DD-RSH-CAM run on LiNbO3-type ZnGeO3 (space group R3c), -2.4% biaxial strain in the (11-20) plane finished: computed E_g^dir = 5.346 eV, median energy of optical transitions = 13.90 eV